First-principles data

| Formula | Space group | Case | Method | Result |
|---|---|---|---|---|
| Rh2CoAl4 | P4/mmm | neutral Co-on-Rh antisite (site 2 of 2), 28-atom cell | optB86b-vdW | density of states within about 0.4 eV of the Fermi level 0.480 states/eV per atom |
| Au₂Ag₃ | R3̄m, no. 166 | - | PET-MAD-S 1.6 (machine-learned potential) | formation energy -0.04 eV per atom |
| K₂HZnSbS₄ | P1̄, no. 2 | Ba substituting for K (Ba_K) (9-fold site), 1 in 8 | BEEF-vdW | computed widest gap near the Fermi level 1.926 eV; computed gap between filled and empty levels 0.000 eV |
| (0 1 0) ScZr₅N₆ surface | C2/m, no. 12 | 9.6 Å film | r2SCAN+D3(BJ) | density of states within about 0.2 eV of the Fermi level 0.366 states/eV per atom |